{"compound": "amorphous gallium-zinc oxide (1:5 Ga:Zn)", "system": "Zn atom (neighbours O at 1.94, 1.95, 1.98 and 2.02 Å; nearest metal Zn at 2.90 Å; 4.73 Å from the defect) at an O vacancy holding one H (charge 0; as H on metal; the missing O was bonded to 1 Ga and 3 Zn; nearest metals Ga at 1.6 Å, Zn at 2.0 Å, Zn at 2.1 Å, Zn at 2.8 Å and Ga at 3.2 Å)", "method": "DFT-r2SCAN", "remark": "not checked against measurements; a learned potential made the glass; the isotropic part lacks core polarization; this form is never the stable one in HSE06", "isotropic ⁶⁷Zn hyperfine coupling constant [MHz]": 8.8, "smallest-magnitude ⁶⁷Zn A-tensor principal component [MHz]": 8.2, "⁶⁷Zn hyperfine principal value (intermediate in magnitude) [MHz]": 8.4, "⁶⁷Zn HFC tensor principal value of greatest magnitude [MHz]": 9.7}